Relaxed structures from a DFT study of CuBe (Pm-3m); in tension along [110]

They can include metastable forms, forms that only their symmetry keeps from distorting, and reference structures, such as a clean host or a free molecule. Many lattices were held, and may come from another functional.

The crystal (CuBe), relaxed in r2SCAN with its tensile strain held at 1% and its other strains free:
{"group": "Cmmm", "cell": {"a": 3.786, "b": 3.816, "c": 2.653}, "sites": [["Be", "2c", 0, 0.5, 0.5], ["Cu", "2a", 0, 0, 0]]}

The crystal (CuBe), relaxed in r2SCAN with its tensile strain held at 2.5% and its other strains free:
{"group": "Cmmm", "cell": {"a": 3.799, "b": 3.873, "c": 2.625}, "sites": [["Be", "2c", 0, 0.5, 0.5], ["Cu", "2a", 0, 0, 0]]}

The crystal (CuBe), relaxed in r2SCAN with its tensile strain held at 5% and its other strains free:
{"group": "Cmmm", "cell": {"a": 3.816, "b": 3.967, "c": 2.588}, "sites": [["Be", "2c", 0, 0.5, 0.5], ["Cu", "2a", 0, 0, 0]]}

The crystal (CuBe), relaxed in r2SCAN with its tensile strain held at 7.5% and its other strains free:
{"group": "Cmmm", "cell": {"a": 3.825, "b": 4.062, "c": 2.563}, "sites": [["Be", "2c", 0, 0.5, 0.5], ["Cu", "2a", 0, 0, 0]]}

The crystal (CuBe), relaxed in r2SCAN with its tensile strain held at 10% and its other strains free:
{"group": "Cmmm", "cell": {"a": 3.834, "b": 4.156, "c": 2.539}, "sites": [["Be", "2c", 0, 0.5, 0.5], ["Cu", "2a", 0, 0, 0]]}

The crystal (CuBe), relaxed in r2SCAN with its tensile strain held at 12.5% and its other strains free:
{"group": "Cmmm", "cell": {"a": 3.846, "b": 4.251, "c": 2.52}, "sites": [["Be", "2c", 0, 0.5, 0.5], ["Cu", "2a", 0, 0, 0]]}

The crystal (CuBe), relaxed in r2SCAN with its tensile strain held at 15% and its other strains free:
{"group": "Cmmm", "cell": {"a": 3.854, "b": 4.345, "c": 2.503}, "sites": [["Be", "2c", 0, 0.5, 0.5], ["Cu", "2a", 0, 0, 0]]}

The crystal (CuBe), relaxed in r2SCAN with its tensile strain held at 17.5% and its other strains free:
{"group": "Cmmm", "cell": {"a": 3.857, "b": 4.44, "c": 2.493}, "sites": [["Be", "2c", 0, 0.5, 0.5], ["Cu", "2a", 0, 0, 0]]}

The crystal (CuBe), relaxed in r2SCAN with its tensile strain held at 20% and its other strains free:
{"group": "Cmmm", "cell": {"a": 3.86, "b": 4.534, "c": 2.483}, "sites": [["Be", "2c", 0, 0.5, 0.5], ["Cu", "2a", 0, 0, 0]]}

The crystal (CuBe), relaxed in r2SCAN with its tensile strain held at 25% and its other strains free:
{"group": "Cmmm", "cell": {"a": 3.868, "b": 4.723, "c": 2.454}, "sites": [["Be", "2c", 0, 0.5, 0.5], ["Cu", "2a", 0, 0, 0]]}

The crystal (CuBe), relaxed in r2SCAN with its tensile strain held at 22.5% and its other strains free:
{"group": "Cmmm", "cell": {"a": 3.865, "b": 4.629, "c": 2.469}, "sites": [["Be", "2c", 0, 0.5, 0.5], ["Cu", "2a", 0, 0, 0]]}

The crystal (CuBe), relaxed in PBEsol with its tensile strain held at 1% and its other strains free:
{"group": "Cmmm", "cell": {"a": 3.777, "b": 3.806, "c": 2.645}, "sites": [["Be", "2c", 0, 0.5, 0.5], ["Cu", "2a", 0, 0, 0]]}

The crystal (CuBe), relaxed in PBEsol with its tensile strain held at 2.5% and its other strains free:
{"group": "Cmmm", "cell": {"a": 3.79, "b": 3.863, "c": 2.616}, "sites": [["Be", "2c", 0, 0.5, 0.5], ["Cu", "2a", 0, 0, 0]]}

The crystal (CuBe), relaxed in PBEsol with its tensile strain held at 5% and its other strains free:
{"group": "Cmmm", "cell": {"a": 3.805, "b": 3.957, "c": 2.579}, "sites": [["Be", "2c", 0, 0.5, 0.5], ["Cu", "2a", 0, 0, 0]]}

The crystal (CuBe), relaxed in PBEsol with its tensile strain held at 7.5% and its other strains free:
{"group": "Cmmm", "cell": {"a": 3.812, "b": 4.051, "c": 2.557}, "sites": [["Be", "2c", 0, 0.5, 0.5], ["Cu", "2a", 0, 0, 0]]}

The crystal (CuBe), relaxed in PBEsol with its tensile strain held at 10% and its other strains free:
{"group": "Cmmm", "cell": {"a": 3.821, "b": 4.145, "c": 2.531}, "sites": [["Be", "2c", 0, 0.5, 0.5], ["Cu", "2a", 0, 0, 0]]}

The crystal (CuBe), relaxed in PBEsol with its tensile strain held at 12.5% and its other strains free:
{"group": "Cmmm", "cell": {"a": 3.832, "b": 4.24, "c": 2.512}, "sites": [["Be", "2c", 0, 0.5, 0.5], ["Cu", "2a", 0, 0, 0]]}

The crystal (CuBe), relaxed in PBEsol with its tensile strain held at 15% and its other strains free:
{"group": "Cmmm", "cell": {"a": 3.838, "b": 4.334, "c": 2.497}, "sites": [["Be", "2c", 0, 0.5, 0.5], ["Cu", "2a", 0, 0, 0]]}

The crystal (CuBe), relaxed in PBEsol with its tensile strain held at 17.5% and its other strains free:
{"group": "Cmmm", "cell": {"a": 3.841, "b": 4.428, "c": 2.484}, "sites": [["Be", "2c", 0, 0.5, 0.5], ["Cu", "2a", 0, 0, 0]]}

The crystal (CuBe), relaxed in PBEsol with its tensile strain held at 20% and its other strains free:
{"group": "Cmmm", "cell": {"a": 3.844, "b": 4.522, "c": 2.474}, "sites": [["Be", "2c", 0, 0.5, 0.5], ["Cu", "2a", 0, 0, 0]]}

The crystal (CuBe), relaxed in PBEsol with its tensile strain held at 25% and its other strains free:
{"group": "Cmmm", "cell": {"a": 3.846, "b": 4.711, "c": 2.448}, "sites": [["Be", "2c", 0, 0.5, 0.5], ["Cu", "2a", 0, 0, 0]]}

The crystal (CuBe), relaxed in PBEsol with its tensile strain held at 22.5% and its other strains free:
{"group": "Cmmm", "cell": {"a": 3.848, "b": 4.616, "c": 2.459}, "sites": [["Be", "2c", 0, 0.5, 0.5], ["Cu", "2a", 0, 0, 0]]}

The crystal (CuBe), relaxed in RPBE with its tensile strain held at 1% and its other strains free:
{"group": "Cmmm", "cell": {"a": 3.855, "b": 3.885, "c": 2.699}, "sites": [["Be", "2c", 0, 0.5, 0.5], ["Cu", "2a", 0, 0, 0]]}

The crystal (CuBe), relaxed in RPBE with its tensile strain held at 2.5% and its other strains free:
{"group": "Cmmm", "cell": {"a": 3.868, "b": 3.942, "c": 2.671}, "sites": [["Be", "2c", 0, 0.5, 0.5], ["Cu", "2a", 0, 0, 0]]}

The crystal (CuBe), relaxed in RPBE with its tensile strain held at 5% and its other strains free:
{"group": "Cmmm", "cell": {"a": 3.884, "b": 4.039, "c": 2.634}, "sites": [["Be", "2c", 0, 0.5, 0.5], ["Cu", "2a", 0, 0, 0]]}

The crystal (CuBe), relaxed in RPBE with its tensile strain held at 7.5% and its other strains free:
{"group": "Cmmm", "cell": {"a": 3.892, "b": 4.135, "c": 2.609}, "sites": [["Be", "2c", 0, 0.5, 0.5], ["Cu", "2a", 0, 0, 0]]}

The crystal (CuBe), relaxed in RPBE with its tensile strain held at 10% and its other strains free:
{"group": "Cmmm", "cell": {"a": 3.903, "b": 4.231, "c": 2.584}, "sites": [["Be", "2c", 0, 0.5, 0.5], ["Cu", "2a", 0, 0, 0]]}

The crystal (CuBe), relaxed in RPBE with its tensile strain held at 12.5% and its other strains free:
{"group": "Cmmm", "cell": {"a": 3.912, "b": 4.327, "c": 2.564}, "sites": [["Be", "2c", 0, 0.5, 0.5], ["Cu", "2a", 0, 0, 0]]}

The crystal (CuBe), relaxed in RPBE with its tensile strain held at 15% and its other strains free:
{"group": "Cmmm", "cell": {"a": 3.917, "b": 4.423, "c": 2.55}, "sites": [["Be", "2c", 0, 0.5, 0.5], ["Cu", "2a", 0, 0, 0]]}

The crystal (CuBe), relaxed in RPBE with its tensile strain held at 17.5% and its other strains free:
{"group": "Cmmm", "cell": {"a": 3.922, "b": 4.519, "c": 2.536}, "sites": [["Be", "2c", 0, 0.5, 0.5], ["Cu", "2a", 0, 0, 0]]}

The crystal (CuBe), relaxed in RPBE with its tensile strain held at 22.5% and its other strains free:
{"group": "Cmmm", "cell": {"a": 3.924, "b": 4.712, "c": 2.511}, "sites": [["Be", "2c", 0, 0.5, 0.5], ["Cu", "2a", 0, 0, 0]]}

The crystal (CuBe), relaxed in RPBE with its tensile strain held at 25% and its other strains free:
{"group": "Cmmm", "cell": {"a": 3.922, "b": 4.808, "c": 2.498}, "sites": [["Be", "2c", 0, 0.5, 0.5], ["Cu", "2a", 0, 0, 0]]}

The crystal (CuBe), relaxed in RPBE with its tensile strain held at 20% and its other strains free:
{"group": "Cmmm", "cell": {"a": 3.922, "b": 4.615, "c": 2.527}, "sites": [["Be", "2c", 0, 0.5, 0.5], ["Cu", "2a", 0, 0, 0]]}
